Calculated properties

rhombohedral AcAl3(BO3)4 [R32] was studied in r2SCAN+SOC, where its spin splitting ΔE_VB equals 1 meV, its spin-splitting parameter α of the valence band equals 0.06 eV Å and its conduction-band spin splitting Δ_c equals 1 meV.

Within r2SCAN+SOC, monoclinic C6H4N2O [P21/c] is found to have a spin splitting ΔE_VB of 0.00 meV, a spin-splitting parameter α of the valence band of 0.00 eV Å, a conduction-band spin splitting Δ_c of 0.00 meV and a conduction-band spin-splitting coefficient α of 0.00 eV Å.

Within r2SCAN+SOC, CaB2S4 [Cc] is found to have a spin splitting ΔE_VB of 0.00 meV and a conduction-band spin splitting Δ_c of 2 meV.

Within r2SCAN+SOC, monoclinic AcSbS3 [P21/m] is found to have a spin splitting ΔE_VB of 0.00 meV, a spin-splitting parameter α of the valence band of 0.00 eV Å, a conduction-band spin splitting Δ_c of 0.00 meV and a conduction-band spin-splitting coefficient α of 0.00 eV Å.

Within r2SCAN+SOC, tetragonal Li2SrHfF8 [I-4] is found to have a spin splitting ΔE_VB of 1 meV and a conduction-band spin splitting Δ_c of 16 meV.

Within r2SCAN+SOC, monoclinic CaZn3O4 [Cm] is found to have a spin splitting ΔE_VB of 0.00 meV, a spin-splitting parameter α of the valence band of 0.06 eV Å and a conduction-band spin splitting Δ_c of 0.00 meV.

Pt3TeS8 [R-3m] was studied in r2SCAN+SOC, where its spin splitting ΔE_VB equals 0.00 meV, its spin-splitting parameter α of the valence band equals 0.00 eV Å, its conduction-band spin splitting Δ_c equals 0.00 meV and its conduction-band spin-splitting coefficient α equals 0.00 eV Å.

Fr2NaAsBr6 [Fm-3m] was studied in r2SCAN+SOC, where its spin splitting ΔE_VB equals 0.00 meV, its spin-splitting parameter α of the valence band equals 0.00 eV Å, its conduction-band spin splitting Δ_c equals 0.00 meV and its conduction-band spin-splitting coefficient α equals 0.00 eV Å.

NaPb2AcSe4 [I4/mmm] was studied in r2SCAN+SOC, where its spin splitting ΔE_VB equals 0.00 meV, its spin-splitting parameter α of the valence band equals 0.00 eV Å, its conduction-band spin splitting Δ_c equals 0.00 meV and its conduction-band spin-splitting coefficient α equals 0.00 eV Å.

KBeF3 [P212121] was studied in r2SCAN+SOC, where its spin splitting ΔE_VB equals 0.00 meV and its conduction-band spin splitting Δ_c equals 0.00 meV.

trigonal RbGaSbH [P3m1] was studied in r2SCAN+SOC, where its spin splitting ΔE_VB equals 0.00 meV, its conduction-band spin splitting Δ_c equals 5 meV and its conduction-band spin-splitting coefficient α equals 0.58 eV Å.

orthorhombic Na8As2Te [Immm] was studied in r2SCAN+SOC, where its spin splitting ΔE_VB equals 0.00 meV, its spin-splitting parameter α of the valence band equals 0.00 eV Å, its conduction-band spin splitting Δ_c equals 0.00 meV and its conduction-band spin-splitting coefficient α equals 0.00 eV Å.